Simulation summary

r²SCAN gives hexagonal NdCuSn (space group P63mc) an average volume per atom of 23.2 Å³/atom.
HSE06 predicts that SmBiO4 (space group I41/a) has an average volume per atom of 13.8 Å³/atom.
r²SCAN predicts that Cu2ZnSiTe2S2 (space group Fmm2) has an average volume per atom of 22.0 Å³/atom.
r²SCAN+rVV10 gives tetragonal Ga2SiTe (space group I-42d) an average volume per atom of 25.5 Å³/atom.